CCSD(T)//PBE0-D3(BJ) predicts that the gas-phase reaction MoCp2Cl2 → MoCpCl2 + Cp (remark: not checked against measurements) has a ΔH_298K of reaction of 288.9 kJ mol⁻¹.

ωB97M(2)//PBE0-D3(BJ) gives the gas-phase reaction Al(iPr-amd)Cl2 → AlCl2 + iPr-amd (iPr-amd: N,N'-diisopropylacetamidinate) (remark: not checked against measurements) a ΔH_298K of reaction of 532.2 kJ mol⁻¹.

PW6B95-D3(BJ)//ωB97X-D3(BJ) gives the gas-phase reaction Si(OCH3)3(CH2CH2CH3) + Si(O)(OSiH3)3 → Si(OCH2)(OCH3)2(CH2CH2CH3) + Si(OH)(OSiH3)3 (second reactant: a molecular model of a non-bridging oxygen, which is an Si-O radical; surface modeled: silica) (remark: not checked against measurements) a 298 K reaction enthalpy of -103.8 kJ mol⁻¹.

PBE0-D3(BJ)//ωB97X-D3(BJ) gives the bimolecular gas-phase exchange BCl<sub>3</sub> + SiH<sub>2</sub>I<sub>2</sub> → BCl<sub>2</sub>I + SiH<sub>2</sub>ClI (remark: not checked against measurements) a 298 K reaction enthalpy of 16.6 kJ mol⁻¹.

ωB97M-V//PBE0-D3(BJ) predicts that the gas-phase reaction Ni(dmap)2 → Ni(CH3NCH2CH(CH3)O)(dmap) + CH3 (dmap: 1-dimethylamino-2-propoxide) (remark: not checked against measurements; a ground state's spin is unsure) has a ΔH_298K of reaction of 306.7 kJ mol⁻¹.

ωB97M-V//ωB97X-D3(BJ) gives the gas-phase oxidative addition Ir(MeCp) + SiH2Cl2 → IrH(SiHCl2)(MeCp) (remark: this method missed its lab check on transition metals' reaction enthalpies; strong spin-orbit coupling is left out) a 298 K reaction enthalpy of -358.2 kJ mol⁻¹, a Gibbs free energy of reaction at 100 °C and 1 bar of -284.6 kJ mol⁻¹, a Gibbs free energy of reaction at 200 °C and 1 bar of -264.4 kJ mol⁻¹, a Gibbs free energy of reaction at 300 °C and 1 bar of -244.3 kJ mol⁻¹ and a Gibbs free energy of reaction at 400 °C and 1 bar of -224.2 kJ mol⁻¹.

ωB97M-V//PBE0-D3(BJ) predicts that the gas-phase reaction Al(CH3CH(CH2)CH3)Cl2 → Al(CH3)Cl2 + CH3CHCH2 (remark: not checked against measurements) has a ΔH_298K of reaction of 80.0 kJ mol⁻¹.

ωB97M(2)//PBE0-D3(BJ) gives the gas-phase reaction SiMe3(NHEt) → SiMe3(NH2) + C2H4 (remark: not checked against measurements) a ΔH_298K for the reaction of 66.9 kJ mol⁻¹.

ωB97M-V//PBE0-D3(BJ) gives the gas-phase reaction B(OMe)3 + HF → BF(OMe)2 + MeOH (remark: not checked against measurements) a ΔH_298K for the reaction of -11.7 kJ mol⁻¹, a Gibbs free energy of reaction at 298 K and 1 bar of -23 kJ mol⁻¹, a Gibbs free energy of reaction at 500 K and 1 bar of -31 kJ mol⁻¹ and a Gibbs free energy of reaction at 700 K and 1 bar of -39 kJ mol⁻¹.

PBE0-D3(BJ)//ωB97X-D3(BJ) predicts that the gas-phase silylation SiH2Cl2 + Si2Cl6 → SiHCl2SiCl3 + SiHCl3 (remark: not checked against measurements) has a 298 K reaction enthalpy of 1.2 kJ mol⁻¹.

CCSD(T)//PBE0-D3(BJ) gives the gas-phase reaction SiI3N(CH3)2 → SiI2N(CH3)2 + I a ΔH_298K of reaction of 285.7 kJ mol⁻¹.

r²SCAN-D4//ωB97X-D3(BJ) predicts that the bimolecular gas-phase exchange NbI<sub>5</sub> + AlH<sub>3</sub> → NbHI<sub>4</sub> + AlH<sub>2</sub>I (remark: not checked against measurements) has a 298 K reaction enthalpy of -69.3 kJ mol⁻¹.

r²SCAN-D4//PBE0-D3(BJ) predicts that the gas-phase reaction Al(C2H5)Br2 → AlHBr2 + C2H4 (remark: the same calculation in ωB97M-V missed its lab check) has a ΔH_298K of reaction of 136.9 kJ mol⁻¹.

r²SCAN+rVV10//PBE0-D3(BJ) gives the gas-phase reaction Pt(CH3)3Cp → Pt(CH3)Cp + C2H6 (remark: not checked against measurements; a ground state's spin is unsure) a ΔH_298K of reaction of 103.5 kJ mol⁻¹.

PBE0-D3(BJ) gives the gas-phase reaction WF4 → WF3 + F a ΔH_298K of reaction of 491.3 kJ mol⁻¹ and a molar reaction entropy at 298 K, 1 bar of 146 J/(mol K).

RPBE//PBE0-D3(BJ) predicts that the gas-phase reaction CH3CH2CH3 → CH3CHCH3 + H (remark: not checked against measurements) has a ΔH_298K of reaction of 378.6 kJ mol⁻¹.

CCSD(T)//PBE0-D3(BJ) gives the gas-phase reaction Al(N(CH3)2)Cl2 → AlHCl2 + CH3NCH2 (remark: not checked against measurements) a ΔH_298K of reaction of 182.0 kJ mol⁻¹.

CCSD(T)//PBE0-D3(BJ) gives the gas-phase reaction MgH2 + H2O → MgH(OH) + H2 (remark: not checked against measurements) a ΔH_298K for the reaction of -111.1 kJ mol⁻¹.

ωB97M-V//ωB97X-D3(BJ) predicts that the gas-phase abstraction reaction of IrF<sub>6</sub> with CH<sub>3</sub> to give IrF<sub>5</sub> and CH<sub>3</sub>F (remark: this method missed its lab check on transition metals' reaction enthalpies; a ground state's spin is unsure; strong spin-orbit coupling is left out) has a 298 K reaction enthalpy of -161.7 kJ mol⁻¹, a Gibbs free energy of reaction at 100 °C and 1 bar of -176.8 kJ mol⁻¹, a Gibbs free energy of reaction at 200 °C and 1 bar of -180.0 kJ mol⁻¹, a Gibbs free energy of reaction at 300 °C and 1 bar of -182.8 kJ mol⁻¹ and a Gibbs free energy of reaction at 400 °C and 1 bar of -185.3 kJ mol⁻¹.

ωB97M(2)//PBE0-D3(BJ) gives the gas-phase reaction NbF4 → NbF3 + F (remark: not checked against measurements; a ground state's spin is unsure) a ΔH_298K of reaction of 552.4 kJ mol⁻¹.

rev-vdW-DF2//PBE0-D3(BJ) predicts that the gas-phase reaction MoOBr → MoBr + O (remark: not checked against measurements) has a ΔH_298K of reaction of 677.1 kJ mol⁻¹.

PBE0-D3(BJ) predicts that the gas-phase reaction Al(CH3CH(CH2)CH3)2(hfac) → Al(CH3CH(CH2)CH3)(hfac) + CH3CH(CH2)CH3 (hfac: hexafluoroacetylacetonate) (remark: not checked against measurements) has a ΔH_298K of reaction of 222.2 kJ mol⁻¹ and a molar reaction entropy at 298 K, 1 bar of 209 J/(mol K).

r²SCAN-D4//ωB97X-D3(BJ) gives the gas-phase oxidative addition of CH<sub>4</sub> to RhCl(CO) to form RhH(CH<sub>3</sub>)Cl(CO) (remark: the same calculation in ωB97M-V missed its lab check on transition metals' reaction enthalpies) a 298 K reaction enthalpy of -88.9 kJ mol⁻¹.

optB88-vdW//PBE0-D3(BJ) predicts that the gas-phase reaction ZrCpCl3 → ZrCl3 + Cp (remark: not checked against measurements) has a ΔH_298K of reaction of 398.4 kJ mol⁻¹.